DFT results

baddeleyite-type hafnium dioxide (010), 5.2 Å thick film; DFT (PBEsol); theoretical band gap 1.92 eV; vs lab value: bulk HfO2 (monoclinic, P21/c): band gap = 5.8 eV